Computed values

| formula | case | theory | remark | initial-state Ga 1s core-level binding energy shift relative to the Ga average in the defect-free film [eV] | initial-state Ga 1s core-level binding energy shift relative to the same atom in the defect-free structure [eV] |
|---|---|---|---|---|---|
| In-Ga-O in the amorphous phase (In:Ga at. ratio 1:5) | Ga atom (bonded to 4 O; 3.79 Å from the defect) at interstitial H (charge -1; as H on metal; nearest metals Ga at 1.5 Å, Ga at 3.0 Å, Ga at 3.0 Å, Ga at 3.2 Å and Ga at 3.3 Å) | r2SCAN | not checked against measurements; a learned potential made the glass; usually not the lowest form at this charge; without the cell's charged background, about 0.2 eV higher per unit of positive charge; with the core hole its sign may differ | -0.15 | -0.02 |
| a-In–Ga–Zn–O with cation ratio In:Ga:Zn = 1:4:1 | Ga atom (bonded to 4 O; 3.98 Å from the defect) at an O vacancy holding one H (charge +1; as H on metal; the missing O was bonded to 1 In and 2 Ga; nearest metals Ga at 2.0 Å, In at 2.1 Å, Ga at 2.2 Å, Ga at 3.1 Å and In at 3.6 Å) | r2SCAN | not checked against measurements; a learned potential made the glass; without the cell's charged background, about 0.2 eV higher per unit of positive charge; with the core hole its sign may differ | -0.29 | -0.09 |
| Ga-Zn-O in the amorphous phase (Ga:Zn at. ratio 5:1) | Ga atom (bonded to 5 O; 3.95 Å from the defect) at an O vacancy with one H 2.2 Å away (charge -1; as H on metal; the missing O was bonded to 2 Ga and 1 Zn; the metals nearest to the vacant site are Ga at 1.6 Å, Ga at 1.7 Å, Zn at 2.4 Å, Ga at 3.0 Å and Ga at 3.1 Å) | r2SCAN | not checked against measurements; a learned potential made the glass; metals trap two of the electrons; without the cell's charged background, about 0.2 eV higher per unit of positive charge; with the core hole its sign may differ | -0.40 | 0.01 |
| Ga-Zn-O in the amorphous phase (Ga:Zn at. ratio 2:1) | Ga atom (neighbours O at 1.85, 1.86, 1.90 and 1.92 Å; nearest metal Ga at 2.87 Å; 1.82 Å from the defect) at an O vacancy (charge +2; the missing O was bonded to 2 Ga and 1 Zn; nearest metals Ga at 1.8 Å, Zn at 2.3 Å, Ga at 2.4 Å, Ga at 3.1 Å and Ga at 3.1 Å) | r2SCAN | not checked against measurements; a learned potential made the glass; without the cell's charged background, about 0.2 eV higher per unit of positive charge; with the core hole its sign may differ | 0.89 | 0.76 |
| In-Ga-O in the amorphous phase (In:Ga at. ratio 1:1) | Ga atom (bonded to 4 O; 3.73 Å from the defect) at an O vacancy (charge +2; the missing O was bonded to 1 In and 2 Ga; nearest metals In at 2.4 Å, Ga at 2.9 Å, In at 3.3 Å, Ga at 3.4 Å and Ga at 3.5 Å) | r2SCAN | not checked against measurements; a learned potential made the glass; includes a lasting rearrangement of the glass; without the cell's charged background, about 0.2 eV higher per unit of positive charge; with the core hole its sign may differ | -0.21 | -0.10 |
| In-Ga-O in the amorphous phase (In:Ga at. ratio 2:1) | Ga atom (bonded to 5 O; 1.98 Å from the defect) at an O vacancy (charge +2; the missing O was bonded to 2 In and 1 Ga; nearest metals Ga at 2.0 Å, In at 2.2 Å, In at 2.6 Å, In at 3.0 Å and Ga at 3.4 Å) | r2SCAN | not checked against measurements; a learned potential made the glass; without the cell's charged background, about 0.2 eV higher per unit of positive charge; with the core hole its sign may differ | -0.17 | -0.09 |
| Ga-Zn-O in the amorphous phase (Ga:Zn at. ratio 1:1) | Ga atom (bonded to 4 O; 3.02 Å from the defect) at interstitial H (charge +1; as a hydroxyl; nearest metals Zn at 2.4 Å, Zn at 2.4 Å, Zn at 2.4 Å, Zn at 2.7 Å and Ga at 2.7 Å) | r2SCAN | not checked against measurements; a learned potential made the glass; without the cell's charged background, about 0.2 eV higher per unit of positive charge; with the core hole its sign may differ | 0.14 | 0.02 |
| Ga₂O₃ with an amorphous structure | Ga atom (bonded to 5 O; 2.77 Å from the defect) at an O vacancy (charge +2; the missing O was bonded to 3 Ga; nearest metals Ga at 1.8 Å, Ga at 2.1 Å, Ga at 2.4 Å, Ga at 2.8 Å and Ga at 3.3 Å) | r2SCAN | not checked against measurements; a learned potential made the glass; the structure isn't a minimum in HSE06; includes a lasting rearrangement of the glass; without the cell's charged background, about 0.2 eV higher per unit of positive charge; with the core hole its sign may differ | -0.01 | 0.20 |
| a-In–Ga–Zn–O with cation ratio In:Ga:Zn = 2:3:1 | Ga atom (bonded to 4 O; 3.67 Å from the defect) at an O vacancy (charge +2; the missing O was bonded to 2 In and 2 Ga; nearest metals Ga at 2.4 Å, In at 2.5 Å, Ga at 2.6 Å, In at 2.9 Å and In at 3.6 Å) | r2SCAN | not checked against measurements; a learned potential made the glass; without the cell's charged background, about 0.2 eV higher per unit of positive charge; with the core hole its sign may differ | -0.32 | 0.25 |
| In-Ga-O in the amorphous phase (In:Ga at. ratio 1:2) | Ga atom (bonded to 4 O; 3.14 Å from the defect) at an O vacancy with one H 4.3 Å away (charge +1; as H on metal; the missing O was bonded to 1 In and 2 Ga; the metals nearest to the vacant site are Ga at 1.9 Å, In at 2.0 Å, Ga at 2.3 Å, In at 2.9 Å and Ga at 3.5 Å) | r2SCAN | not checked against measurements; a learned potential made the glass; without the cell's charged background, about 0.2 eV higher per unit of positive charge; with the core hole its sign may differ | -0.13 | -0.38 |
| a-In–Ga–Zn–O with cation ratio In:Ga:Zn = 1:2:1 | Ga atom (bonded to 4 O; 2.22 Å from the defect) at interstitial H (charge -1; as a hydroxyl; nearest metals Ga at 2.2 Å, Zn at 2.4 Å, Zn at 2.5 Å, Ga at 2.5 Å and Zn at 2.6 Å) | r2SCAN | not checked against measurements; a learned potential made the glass; metals trap two of the electrons, and in HSE06 such forms are almost never as stable as charge +1; includes a lasting rearrangement of the glass; without the cell's charged background, about 0.2 eV higher per unit of positive charge; with the core hole its sign may differ | 0.02 | 0.02 |